According to PBE, tetragonal SrAl2ZrO6 [P4/mmm, No. 123] (at a pressure of 4 GPa) has a calculated smallest direct gap of 2.330 eV.
According to HSE06@PBE, monoclinic InAl3O6 [Pm, No. 6] has a calculated smallest direct gap of 3.765 eV.
At the HSE06@PBE level, Cd2ZnTe3 [I-4m2] shows a calculated smallest direct gap of 1.579 eV.
According to r2SCAN, orthorhombic ZnGeCSe [I212121, No. 24] has a calculated smallest direct gap of 1.108 eV.
At the GW (G0W0 from PBE) level, cubic barium titanate shows a calculated smallest direct gap of 3.193 eV. Experimentally, it has a band gap of 3.41 eV (thermal gap from high-temperature equilibrium conductivity (above 600 C), conductivity minimum vs PO2).
At the PBE+D3(BJ) level, In3GaSe4 [P3m1] (-0.5% uniaxial strain along [0001]) shows a calculated smallest direct gap of 0.283 eV.
At the HSE06@PBE level, alpha-potassium bifluoride [I4/mcm, No. 140] ([100] axis strained uniaxially by +0.75%) shows a calculated smallest direct gap of 9.102 eV.
According to GW (G0W0 from PBEsol), rhombohedral perovskite potassium niobate ((0001) biaxial strain, ε = -1%) has a calculated smallest direct gap of 4.962 eV.
According to HSE06, monoclinic RbAuBr3 [C2/m, No. 12] has a calculated smallest direct gap of 1.341 eV.
At the PBE0+D3(BJ)-ATM level, monoclinic Y2ScInN4 [Cm, No. 8] ((001) biaxial strain, ε = -1%) shows a calculated smallest direct gap of 3.084 eV.
According to GW (G0W0 from LDA), trigonal InGa2P3 [P3m1, No. 156] has a calculated smallest direct gap of 1.665 eV.
At the PBE0 level, SrAl2TiO6 [R32] shows a calculated smallest direct gap of 3.992 eV.